DFT results

At the r2SCAN+rVV10 level, Fm-3m Pt(110) on P21/m Bi2In4S9(001) shows a shortest distance across of 2.28 Å and an interface dipole of 0.45 eV.
At the r2SCAN+rVV10 level, MgO(100)/Mo$_2$N(001) (remark: carriers leaked into the film; this method missed its lab check) shows an electronic permittivity of the film along the normal of 3.16.
At the r2SCAN+rVV10 level, tetragonal MoO$_2$(100)/InGaZnO$_4$(11-20) shows a shortest distance across of 1.75 Å and an interface dipole of 1.09 eV.
At the r2SCAN with HSE06's opening level, amorphous SiO2/largely crystalline HfO2 with an oxide layer of 50% La and 50% Mg (remark: a learned potential made the glass) shows a theoretical slab gap of 4.962 eV.
According to r2SCAN+rVV10, Cmcm ZrSi2(021) on Pnma BaCu2Se2(101) has a shortest distance across of 2.27 Å and an interface dipole of 0.61 eV.
According to r2SCAN+rVV10, TiO$_2$(110) (P4$_2$/mnm)/GdInO$_3$(10-10) has a work of separation of 1.41 J/m², a shortest distance across of 1.77 Å and an interface dipole of 1.53 eV.
According to r²SCAN, a Mo contact on InGaAs$_2$(001) has an interface energy of 1.26 J/m².
At the r2SCAN+rVV10 with HSE06 band edges level, Pm-3m TbHg(111) on P-421m BaTe3(100) (remark: this method failed a lab check: a barrier's change between two metals on one substrate; 4f levels left out) shows an electron barrier of 0.00 eV and a hole barrier of 1.38 eV.